Relaxed structures from a DFT study of one Nb atom on free-standing monolayer 1T-PtSe2 with two Se vacancies, one in each face and as close as they can be

They can include metastable forms and reference structures, such as a clean host or a free molecule. Learned potentials proposed many of the starting structures, and made any amorphous part.

A slab (NbPt16Se30, net moment 3 μB), relaxed in r2SCAN+rVV10:
47
Lattice="14.737 0 0 -7.3685 12.7626 0 0 0 17" pbc="T T F"
Se 1.044 2.751 6.988
Se 11.929 2.569 7.132
Se 4.879 2.822 7.083
Se 2.8 5.875 7.214
Se 0.892 9.048 7.215
Se 8.282 8.974 7.171
Se -2.803 9.07 7.227
Se -4.796 12.307 7.22
Se -0.956 12.258 7.237
Se 8.344 2.663 7.278
Se -0.915 5.812 7.254
Se 10.237 5.829 7.317
Se 6.512 5.927 7.264
Se 4.634 9.115 7.29
Se 2.782 12.223 7.277
Pt 13.284 0.512 7.713
Pt 2.814 1.699 8.392
Pt 0.971 4.79 8.533
Pt 4.675 4.839 8.54
Pt -0.951 7.982 8.544
Pt 2.757 7.99 8.547
Pt -2.874 11.226 8.509
Pt 6.47 1.622 8.571
Pt 10.14 1.588 8.614
Pt -2.694 4.692 8.612
Pt 8.34 4.817 8.582
Pt -4.623 8.024 8.574
Pt 6.474 8.046 8.609
Pt 0.884 11.168 8.561
Pt 8.034 11.498 8.606
Pt 4.574 11.154 8.703
Nb 0.337 1.458 8.992
Se 4.518 0.609 9.796
Se -1.005 10.129 9.843
Se -4.776 10.235 9.79
Se 8.278 0.513 9.931
Se 2.823 3.742 9.851
Se 10.168 3.702 9.926
Se 6.484 3.762 9.882
Se -2.756 6.886 9.888
Se 0.911 6.903 9.853
Se 4.604 6.964 9.909
Se 8.306 6.952 9.911
Se 2.673 10.07 9.909
Se 12 0.528 9.959
Se -0.734 3.62 10.012
Se 6.445 10.191 9.953

A slab (NbPt16Se30, net moment 3 μB), relaxed in r2SCAN+rVV10:
47
Lattice="14.737 0 0 -7.3685 12.7626 0 0 0 17" pbc="T T F"
Se 11.828 2.716 7.122
Se 4.789 2.767 7.085
Se 8.264 8.887 7.12
Se 0.866 2.59 7.188
Se 8.305 2.652 7.24
Se -0.933 5.841 7.179
Se 2.766 5.852 7.205
Se 6.447 5.87 7.239
Se 10.136 5.854 7.231
Se -2.778 9.038 7.178
Se 0.932 9.049 7.164
Se 4.65 9.103 7.24
Se -4.693 12.222 7.186
Se -0.92 12.236 7.205
Se 2.838 12.242 7.241
Pt 2.798 1.618 8.44
Pt 6.457 1.6 8.538
Pt 0.904 4.765 8.497
Pt 4.612 4.796 8.538
Pt 8.292 4.79 8.544
Pt 11.971 4.782 8.536
Pt -0.92 7.98 8.491
Pt 2.775 7.996 8.514
Pt 10.125 7.98 8.535
Pt -2.792 11.167 8.497
Pt 0.942 11.172 8.514
Pt 10.135 1.595 8.575
Pt 13.764 1.575 8.564
Pt 6.447 7.983 8.574
Pt 8.243 11.136 8.559
Pt 4.639 11.19 8.618
Nb 0.947 0.547 9.674
Se 4.564 0.531 9.831
Se -0.919 3.729 9.841
Se 2.74 3.691 9.832
Se 0.912 6.91 9.818
Se -4.603 10.107 9.839
Se -0.931 10.101 9.818
Se 8.288 0.508 9.889
Se 11.998 0.529 9.915
Se 6.445 3.723 9.863
Se 10.135 3.73 9.879
Se -2.733 6.933 9.867
Se 4.582 6.928 9.889
Se 8.295 6.916 9.878
Se 2.74 10.093 9.85
Se 6.456 10.13 9.913

A slab (NbPt16Se30, net moment 3 μB), relaxed in r2SCAN+rVV10:
47
Lattice="14.737 0 0 -7.3685 12.7626 0 0 0 17" pbc="T T F"
Se 8.352 8.768 6.906
Se 4.735 2.758 7.236
Se -2.733 9.053 7.235
Se 0.966 9.051 7.249
Se 0.923 2.61 7.341
Se 8.328 2.664 7.292
Se 11.942 2.684 7.257
Se 10.159 5.843 7.271
Se -0.886 5.86 7.265
Se 2.806 5.864 7.286
Se 6.472 5.855 7.294
Se 4.691 9.115 7.29
Se 2.884 12.245 7.321
Se -4.721 12.27 7.274
Se -0.963 12.25 7.283
Pt 6.726 12.13 7.385
Nb 8.368 10.67 8.418
Pt 2.761 1.61 8.589
Pt 6.452 1.607 8.617
Pt 10.194 1.6 8.642
Pt -2.725 4.786 8.597
Pt 0.948 4.796 8.598
Pt 4.626 4.8 8.634
Pt 8.32 4.785 8.616
Pt -4.575 7.991 8.563
Pt -0.882 7.997 8.581
Pt 2.823 8.016 8.582
Pt 6.54 8.047 8.589
Pt -2.791 11.168 8.592
Pt 0.947 11.2 8.557
Pt -0.847 1.596 8.693
Pt 4.687 11.196 8.691
Se 4.565 0.539 9.917
Se 8.313 0.532 9.931
Se -0.884 3.743 9.923
Se 2.776 3.715 9.926
Se 6.48 3.725 9.947
Se 10.17 3.732 9.941
Se -2.743 6.948 9.896
Se 0.971 6.949 9.912
Se 8.336 6.927 9.918
Se 4.663 6.959 9.921
Se -0.899 10.141 9.879
Se 2.757 10.131 9.921
Se 12.069 0.556 9.993
Se -4.516 10.032 10.088
Se 6.48 10.133 10.094

A slab (NbPt16Se30, net moment 3 μB), relaxed in r2SCAN+rVV10:
47
Lattice="14.737 0 0 -7.3685 12.7626 0 0 0 17" pbc="T T F"
Pt -6.103 10.908 6.84
Se 8.14 8.582 7.042
Se -4.345 12.552 6.952
Se -2.839 9.078 7.328
Se 0.837 2.647 7.38
Se 4.624 2.695 7.445
Se 2.743 5.845 7.439
Se -0.969 5.859 7.419
Se 0.903 9.067 7.401
Se 4.599 9.104 7.449
Se -0.887 12.269 7.394
Se 8.346 2.631 7.5
Se 6.397 5.818 7.489
Se 10.129 5.828 7.466
Se 2.874 12.23 7.527
Se 12.062 2.604 7.556
Pt 2.658 1.61 8.621
Pt -2.839 11.249 8.581
Pt 0.867 4.775 8.723
Pt -0.981 8.019 8.689
Pt 2.735 8.004 8.742
Pt 6.409 7.952 8.736
Pt 10.035 8.03 8.653
Pt -0.692 1.413 8.835
Pt 6.427 1.599 8.776
Pt -2.765 4.79 8.801
Pt 4.555 4.764 8.81
Pt 8.284 4.769 8.793
Pt 0.917 11.187 8.751
Pt 10.224 1.576 8.866
Pt 4.665 11.175 8.871
Nb 7.879 11.781 8.858
Se -4.793 10.338 9.911
Se 4.483 0.54 9.989
Se 0.85 6.946 10.048
Se -2.841 7.022 10.032
Se -1.045 10.159 9.985
Se 8.291 0.532 10.107
Se 2.653 3.635 10.059
Se 6.426 3.712 10.128
Se 10.14 3.732 10.143
Se -0.905 3.786 10.143
Se 4.566 6.944 10.1
Se 8.272 6.939 10.057
Se 2.683 10.074 10.11
Se 6.484 10.094 10.136
Se 12.145 0.496 10.16

A slab (NbPt16Se30, net moment 3 μB), relaxed in r2SCAN+rVV10:
47
Lattice="14.737 0 0 -7.3685 12.7626 0 0 0 17" pbc="T T F"
Se 0.977 2.752 6.895
Pt 6.626 12.053 7.007
Se 4.593 2.635 7.086
Se 8.216 2.677 7.115
Se 6.463 5.827 7.107
Se -0.942 5.894 7.092
Se 2.794 5.911 7.089
Se 10.131 5.891 7.203
Se -2.805 9.064 7.197
Se 0.939 9.071 7.157
Se 4.649 9.091 7.205
Se -4.772 12.169 7.163
Se -0.941 12.214 7.171
Se 12.046 2.528 7.281
Se 8.234 9.227 7.328
Se 2.983 12.23 7.352
Pt -0.592 1.581 8.348
Pt 2.616 1.579 8.325
Pt 0.937 4.819 8.348
Pt 4.587 4.754 8.413
Pt 6.396 1.592 8.466
Pt 10.148 1.597 8.533
Pt -2.735 4.766 8.456
Pt 8.293 4.763 8.475
Pt 6.457 7.93 8.513
Pt -0.926 7.998 8.471
Pt 2.783 8.004 8.48
Pt -2.819 11.184 8.498
Pt 0.955 11.187 8.493
Pt -4.63 8.018 8.553
Pt 4.784 11.111 8.67
Nb 8.065 11.535 8.846
Se -0.819 3.684 9.683
Se 2.704 3.666 9.675
Se 4.459 0.578 9.755
Se 8.274 0.558 9.807
Se 6.418 3.713 9.772
Se 10.158 3.717 9.813
Se 4.594 6.845 9.781
Se -2.744 6.893 9.791
Se 0.923 6.91 9.761
Se 8.286 6.869 9.831
Se -0.92 10.136 9.79
Se 2.787 10.116 9.855
Se -4.612 10.162 9.956
Se 13.4 0.076 10.105
Se 6.443 9.843 10.06

A slab (NbPt16Se30, net moment 3 μB), relaxed in r2SCAN+rVV10:
47
Lattice="14.737 0 0 -7.3685 12.7626 0 0 0 17" pbc="T T F"
Se 0.911 2.575 7.047
Se 8.09 9.146 6.988
Se -4.644 12.238 7.041
Se 4.683 2.696 7.092
Se -0.949 5.814 7.088
Se 2.753 5.802 7.091
Se 6.445 5.863 7.148
Se 10.112 5.879 7.112
Se 0.872 9.004 7.118
Se 4.534 9.024 7.149
Se -2.811 9.063 7.075
Se -0.922 12.253 7.07
Se 12.132 2.531 7.21
Se 8.361 2.637 7.158
Se 2.838 12.157 7.205
Nb 7.019 11.307 8.006
Pt 2.781 1.611 8.298
Pt -0.678 1.268 8.393
Pt 6.472 1.598 8.44
Pt 0.883 4.721 8.391
Pt 11.979 4.742 8.425
Pt -0.984 7.949 8.419
Pt 10.051 8.073 8.388
Pt 0.886 11.144 8.429
Pt -2.784 11.178 8.386
Pt 10.231 1.54 8.491
Pt 4.598 4.776 8.454
Pt 8.307 4.784 8.456
Pt 2.682 7.928 8.46
Pt 6.385 7.976 8.468
Pt 4.543 11.067 8.607
Pt -5.929 12.253 9.286
Se 4.574 0.543 9.724
Se 2.722 3.65 9.711
Se 0.844 6.84 9.736
Se -2.88 6.937 9.683
Se 8.271 6.954 9.746
Se -0.987 10.103 9.723
Se 8.313 0.508 9.763
Se 12.153 0.459 9.78
Se 6.464 3.718 9.786
Se 10.16 3.696 9.773
Se -0.927 3.795 9.83
Se 4.557 6.891 9.787
Se 2.479 9.945 9.916
Se -4.572 10.196 9.868
Se 6.314 10.016 10.012

A slab (NbPt16Se30, net moment 3 μB), relaxed in r2SCAN+rVV10:
47
Lattice="14.737 0 0 -7.3685 12.7626 0 0 0 17" pbc="T T F"
Se 0.855 2.489 6.826
Se -0.923 5.815 6.798
Se 2.848 5.899 6.823
Se -2.773 9.028 6.796
Se -4.733 12.25 6.794
Se -0.873 12.246 6.831
Se 8.402 2.59 6.944
Se 12.049 2.553 6.925
Se 4.672 2.667 6.866
Se 10.149 5.827 6.866
Se 6.494 5.857 6.887
Se 0.953 9.036 6.864
Se 8.263 9.133 6.886
Se 2.879 12.18 6.917
Se 4.684 9.254 6.985
Pt 2.75 1.574 8.069
Pt 0.941 4.731 8.066
Pt -4.618 8.009 8.149
Pt -0.925 7.951 8.131
Pt -2.812 11.173 8.086
Pt 8.098 11.397 8.104
Nb 5.131 11.725 8.148
Pt 13.94 1.31 8.227
Pt 6.472 1.578 8.212
Pt -2.714 4.727 8.168
Pt 4.631 4.777 8.194
Pt 8.33 4.768 8.217
Pt 2.787 7.997 8.226
Pt 6.481 8.031 8.228
Pt 0.915 11.126 8.226
Pt 10.255 1.543 8.319
Se 4.545 0.514 9.445
Se 2.739 3.666 9.438
Se 0.939 6.843 9.409
Se -0.989 10.107 9.425
Se -4.634 10.159 9.428
Se -0.829 3.709 9.468
Se 6.466 3.711 9.539
Se 10.177 3.71 9.541
Se -2.76 6.895 9.458
Se 4.641 6.918 9.519
Se 8.318 6.918 9.512
Se 8.326 0.491 9.561
Se 6.556 10.151 9.571
Se 2.293 9.818 9.901
Se 12.194 0.963 9.999
Pt 3.948 11.469 10.206

A slab (NbPt16Se30, net moment 3 μB), relaxed in r2SCAN+rVV10:
47
Lattice="14.737 0 0 -7.3685 12.7626 0 0 0 17" pbc="T T F"
Pt -0.94 2.018 6.821
Se 1.347 2.796 6.96
Se 11.556 2.775 7.024
Se -0.928 5.811 7.318
Se 4.729 2.685 7.383
Se 2.817 5.881 7.373
Se 6.481 5.853 7.445
Se -2.814 9.037 7.392
Se 0.928 9.036 7.368
Se 8.258 8.982 7.427
Se -4.827 12.234 7.434
Se -0.965 12.232 7.429
Se 2.873 12.189 7.421
Se 8.284 2.59 7.496
Se 10.141 5.839 7.452
Se 4.664 9.087 7.475
Pt 0.957 4.745 8.579
Pt 2.665 1.591 8.673
Pt 10.174 1.559 8.723
Pt 11.997 4.699 8.652
Pt 4.614 4.769 8.742
Pt -0.933 7.956 8.665
Pt 2.778 7.984 8.723
Pt -2.874 11.174 8.699
Pt 0.936 11.155 8.7
Nb -0.234 1.047 8.821
Pt 6.422 1.566 8.804
Pt 8.303 4.758 8.77
Pt 6.462 7.984 8.814
Pt 10.114 7.974 8.762
Pt 4.702 11.166 8.824
Pt 8.042 11.342 8.827
Se -0.79 3.521 9.934
Se 4.448 0.524 10.049
Se 12.215 0.573 10.003
Se 2.727 3.698 9.996
Se 10.188 3.676 10.046
Se -2.718 6.838 10.018
Se 0.893 6.84 9.973
Se -4.681 10.142 10.05
Se -0.963 10.093 9.994
Se 2.743 10.101 10.044
Se 8.352 0.485 10.083
Se 6.441 3.712 10.102
Se 4.589 6.901 10.086
Se 8.304 6.883 10.106
Se 6.443 10.111 10.179

A slab (NbPt16Se30, net moment 3 μB), relaxed in r2SCAN+rVV10:
47
Lattice="14.737 0 0 -7.3685 12.7626 0 0 0 17" pbc="T T F"
Se 0.91 2.636 7.086
Se 4.626 2.674 7.15
Se 2.784 5.839 7.111
Se 10.099 5.834 7.132
Se -0.929 5.851 7.121
Se -2.768 9.037 7.121
Se 0.921 9.043 7.136
Se -4.633 12.237 7.086
Se -0.922 12.259 7.111
Se 8.297 2.666 7.181
Se 11.968 2.66 7.159
Se 6.455 5.857 7.181
Se 8.285 9.039 7.16
Se 4.626 9.076 7.168
Se 2.802 12.235 7.168
Nb 6.421 12.218 7.327
Pt -0.878 1.631 8.438
Pt 2.727 1.578 8.381
Pt 0.919 4.784 8.425
Pt -6.397 11.191 8.439
Pt -2.769 11.171 8.425
Pt 6.424 1.595 8.486
Pt 10.158 1.6 8.502
Pt -2.759 4.787 8.464
Pt 4.591 4.77 8.485
Pt 8.287 4.787 8.509
Pt -4.605 7.985 8.464
Pt -0.926 7.977 8.456
Pt 2.755 7.971 8.461
Pt 6.462 8.002 8.502
Pt 0.909 11.167 8.461
Pt 4.568 11.149 8.559
Se 4.529 0.525 9.759
Se 8.286 0.531 9.794
Se 12.059 0.545 9.812
Se 2.716 3.664 9.759
Se 6.435 3.718 9.835
Se 10.145 3.729 9.821
Se -2.769 6.913 9.769
Se 0.92 6.897 9.76
Se 4.6 6.915 9.794
Se 8.299 6.926 9.821
Se -0.938 10.115 9.76
Se 6.499 10.176 9.812
Se -0.898 3.878 9.878
Se -4.461 10.05 9.879
Se 2.578 9.999 9.914

A slab (NbPt16Se30, net moment 3 μB), relaxed in r2SCAN+rVV10:
47
Lattice="14.737 0 0 -7.3685 12.7626 0 0 0 17" pbc="T T F"
Se -4.3 12.626 6.885
Se 8.119 8.622 6.962
Se -2.755 9.028 7.101
Pt -5.9 10.89 7.225
Se -0.844 12.296 7.214
Se 8.348 2.645 7.336
Se 4.695 2.754 7.319
Se 10.141 5.749 7.258
Se -0.92 5.828 7.297
Se 2.777 5.833 7.348
Se 0.931 9.038 7.288
Se 12.049 2.626 7.376
Se 0.887 2.658 7.354
Se 6.427 5.841 7.382
Se 4.578 9.028 7.362
Se 2.835 12.185 7.368
Nb 6.918 11.891 8.335
Pt 10.092 7.953 8.425
Pt -2.767 11.232 8.383
Pt 2.79 1.688 8.525
Pt 6.465 1.606 8.631
Pt -2.749 4.774 8.643
Pt -0.953 7.992 8.554
Pt 0.905 11.172 8.607
Pt -0.767 1.511 8.748
Pt 10.211 1.56 8.679
Pt 0.899 4.794 8.66
Pt 4.601 4.794 8.723
Pt 8.31 4.761 8.653
Pt 2.727 7.974 8.672
Pt 6.433 7.963 8.672
Pt 4.585 11.107 8.719
Se -4.781 10.24 9.46
Se -1.036 10.137 9.83
Se 4.562 0.503 9.85
Se 8.344 6.933 9.909
Se -2.825 6.984 9.856
Se 8.304 0.521 9.953
Se 12.063 0.487 10.021
Se 2.712 3.68 9.994
Se 6.47 3.71 10.02
Se 10.159 3.705 9.977
Se 0.853 6.94 9.951
Se 4.581 6.949 10.041
Se -0.922 3.865 10.086
Se 2.549 10.019 10.096
Se 6.431 10.123 10.115
